DFT results

We ran PBEsol on FeNi₆ in I4/mmm and found that its bulk modulus is 222 GPa.
We ran PBEsol on Ta₃NbV in C2/m and found that its bulk modulus is 198 GPa.